First-principles data

Calculations on CoPt$_3$ (space group No. 221) with PBEsol+DMFT yield a computed E$_{gap}$ of 0.00 eV.